With r2SCAN ΔSCF on r2SCAN+rVV10 geometries, we obtain for a C atom (bonded to H and 2 C, and to 2 Mo of the surface) of intact adsorbed Mo(C6H6)2 on bare Mo(110) (coverage 0.89 per nm²) (remark: not checked against measurements; partly dissociated, with a bond stretched by over 18%) a core-level C 1s binding-energy shift (relative to C bonded to H, 2 C and Mo in gaseous Mo(C6H6)2, after adding the adsorbate-free surface's work function) of -0.81 eV, an initial-state part of the C 1s shift (relative to C bonded to H, 2 C and Mo in gaseous Mo(C6H6)2, after adding the adsorbate-free surface's work function) of 1.70 eV and a final-state (screening) part of the C 1s shift (relative to C bonded to H, 2 C and Mo in gaseous Mo(C6H6)2, after adding the adsorbate-free surface's work function) of -2.51 eV.

With HSE06 ΔSCF on r2SCAN+rVV10 geometries, we obtain for a C atom (in a molecule with no bond to the surface; bonded to 3 H and Si; one of 3 alike) of intact adsorbed SiMe3(OEt) on OH-terminated α-cristobalite SiO2(101) bearing 4.9 single Si–OH groups per square nanometer (adsorbed at a surface density of 0.61 × 10¹⁴ per cm²) (remark: not checked against measurements) a core-level C 1s binding-energy shift (relative to C bonded to 3 H and Si in gaseous SiMe3(OEt)) of -0.09 eV.

Calculations on a C atom (bonded to H, 2 C and Ru; one of 7 alike) of intact adsorbed Ru(EtCp)2 on HfO2 (amorphous, 6.7 surface F per nm²) (adsorbed at a surface density of 0.84 × 10¹⁴ per cm²) with r2SCAN ΔSCF on r2SCAN+rVV10 geometries (remark: not checked against measurements; one small patch, and a learned potential made the glass; the surface is metastable, as it has a lower form) yield a core-level C 1s binding-energy shift (relative to C bonded to H, 2 C and Ru in gaseous Ru(EtCp)2, a mean over 7 such atoms) of 0.25 eV, an initial-state part of the C 1s shift (relative to C bonded to H, 2 C and Ru in gaseous Ru(EtCp)2, a mean over 7 such atoms) of 1.08 eV and a final-state (screening) part of the C 1s shift (relative to C bonded to H, 2 C and Ru in gaseous Ru(EtCp)2, a mean over 7 such atoms) of -0.83 eV.

With HSE06 ΔSCF on r2SCAN+rVV10 geometries, we obtain for a C atom (bonded to 3 H and Ga; C-Ga 1.99 Å) of intact adsorbed GaMe3 on β-Si3N4(10-10) slab terminated by 4.5 NH2 and 4.5 NH per square nanometer of surface (adsorbed at a surface density of 0.76 × 10¹⁴ per cm²) (remark: not checked against measurements) a C 1s binding energy shift with respect to C bound to 3 H and one Ga in gaseous trimethylgallium of -2.03 eV.

Calculations on a C atom (bonded to 3 H and N; one of 3 alike) of intact adsorbed AlH3(NMe3) on hydroxylated α-Al2O3(0001) surface with 15.3 bridging OH groups per nm² (adsorbed at a surface density of 0.73 × 10¹⁴ per cm²) with PBEsol ΔSCF on r2SCAN+rVV10 geometries (remark: not checked against measurements) yield a core-level C 1s binding-energy shift (relative to C bonded to 3 H and N in gaseous AlH3(NMe3)) of -1.26 eV.

Calculations on a C atom (bonded to 2 H and 2 C) of intact adsorbed Si(nPr)Cl3 on pristine W(110) (adsorbed at a surface density of 0.88 × 10¹⁴ per cm²) with r2SCAN ΔSCF on r2SCAN+rVV10 geometries (remark: not checked against measurements; at best metastable, as a reacted form is lower) yield a core-level C 1s binding-energy shift (relative to C bonded to 2 H and 2 C in gaseous Si(nPr)Cl3, after adding the adsorbate-free surface's work function) of -0.88 eV, an initial-state part of the C 1s shift (relative to C bonded to 2 H and 2 C in gaseous Si(nPr)Cl3, after adding the adsorbate-free surface's work function) of 0.91 eV and a final-state (screening) part of the C 1s shift (relative to C bonded to 2 H and 2 C in gaseous Si(nPr)Cl3, after adding the adsorbate-free surface's work function) of -1.79 eV.

Calculations on a C atom (in C4H10O2Sb; bonded to 2 H, O and C; one of 2 alike) of the adsorbed product of the step Si-H* + Sb(OEt)3 → Si-Sb(OEt)2* + EtOH on H-terminated Si(100)-(2×1) (one H per dimer atom) (adsorbed at a surface density of 0.85 × 10¹⁴ per cm²) with r2SCAN ΔSCF on r2SCAN+rVV10 geometries (remark: not checked against measurements; the product may have lower forms; less sure, as electrons probably drifted into a level that the hole pulls down) yield a core-level C 1s binding-energy shift (relative to C bonded to 2 H, O and C in gaseous Sb(OEt)3) of -1.26 eV and a final-state (screening) part of the C 1s shift (relative to C bonded to 2 H, O and C in gaseous Sb(OEt)3) of -1.45 eV.

Calculations on a C atom (bonded to 4 Si at 1.81 to 1.87 Å; 2.8 Å from the defect's centre; 1.5 Å into the 4H-SiC from the interface at the Si face (0001) of 4H-SiC) at interstitial H (charge -1; 0.7 Å into the amorphous SiO2 from the interface at the Si face (0001) of 4H-SiC) in a stack of nitrided SiO2 on the 4H-SiC{0001} faces with r2SCAN ΔSCF on HSE06 geometries (remark: atoms' shifts narrowly missed their lab check; one small model of the interface) yield a shift in the carbon 1s core-electron binding energy from its mean inside the pristine 4H-SiC of -0.98 eV.